Calculated properties

Crystal  Space group  System  Functional  Result
AuBi  -  (10-10) film, around 12 Å in thickness  r2SCAN meta-GGA  density of states within about 0.2 eV of the Fermi level 0.374 states/eV per atom
Zr3GeO8  I-42m, tetragonal  point defect Be_Ge, 1/4 substitution  r2SCAN+D3(BJ)  net spin moment of the cell 2 μB; largest spin moment on one atom 0.429 μB
Ti5Pd(110) surface  P4/mmm, tetragonal  slab thickness = 8.2 Å  r2SCAN meta-GGA  density of states within about 0.2 eV of the Fermi level 1.039 states/eV per atom
CaIr2Zn4(101) surface  I4/mmm, tetragonal  slab thickness = 8.2 Å  DFT-LDA  density of states within about 0.2 eV of the Fermi level 0.534 states/eV per atom